## MnGeTe3 (R-3)
r²SCAN+rVV10 results
elongation of the equilibrium shape: 1
flatness of the equilibrium shape: 2.58
share of the equilibrium shape on its main form of face: 48 %
mean surface energy of the equilibrium shape: 0.325 J/m²
formation energy of a 5 nm particle: -0.182 eV per atom
sphericity of the equilibrium shape: 0.81

## YIrGa (Pnma)
DFT (r2SCAN) results
elongation of the equilibrium shape: 1.03
flatness of the equilibrium shape: 1.126
share of the equilibrium shape on its main form of face: 24 %
mean surface energy of the equilibrium shape: 1.40 J/m²
formation energy of a 5 nm particle: -0.736 eV per atom
sphericity of the equilibrium shape: 0.96

## triclinic La2W2O9
r²SCAN+rVV10 results
elongation of the equilibrium shape: 1.18
flatness of the equilibrium shape: 1.148
share of the equilibrium shape on its main form of face: 18 %
mean surface energy of the equilibrium shape: 0.90 J/m²
formation energy of a 5 nm particle: -2.978 eV per atom
sphericity of the equilibrium shape: 0.91

## CaMnF6 (R-3, rhombohedral)
r²SCAN+U results
elongation of the equilibrium shape: 1.096
flatness of the equilibrium shape: 1
share of the equilibrium shape on its main form of face: 93 %
mean surface energy of the equilibrium shape: 0.37 J/m²
formation energy of a 5 nm particle: -3.168 eV per atom
sphericity of the equilibrium shape: 0.83

## CsBa2Cr2F11 (I4/mmm, tetragonal)
r²SCAN+U results
elongation of the equilibrium shape: 1.05
flatness of the equilibrium shape: 1
share of the equilibrium shape on its main form of face: 59 %
mean surface energy of the equilibrium shape: 0.41 J/m²
formation energy of a 5 nm particle: -3.501 eV per atom
sphericity of the equilibrium shape: 0.92

## Hf4CdGa10Al (P4mm)
r²SCAN+rVV10 results
elongation of the equilibrium shape: 1
flatness of the equilibrium shape: 1.04
mean surface energy of the equilibrium shape: 1.39 J/m²
formation energy of a 5 nm particle: -0.176 eV per atom
sphericity of the equilibrium shape: 0.93
share of the equilibrium shape on {001}: 10.8 %

## Nb3SeS3 (P6_3/m, hexagonal)
r²SCAN+D4 results
elongation of the equilibrium shape: 1.33
flatness of the equilibrium shape: 1
share of the equilibrium shape on its main form of face: 53 %
mean surface energy of the equilibrium shape: 0.89 J/m²
formation energy of a 5 nm particle: -1.071 eV per atom
sphericity of the equilibrium shape: 0.93

## Zr3AlN (Cmcm, orthorhombic)
DFT (r2SCAN) results
elongation of the equilibrium shape: 1.01
flatness of the equilibrium shape: 1.05
share of the equilibrium shape on its main form of face: 29 %
mean surface energy of the equilibrium shape: 1.98 J/m²
formation energy of a 5 nm particle: -0.822 eV per atom
sphericity of the equilibrium shape: 0.95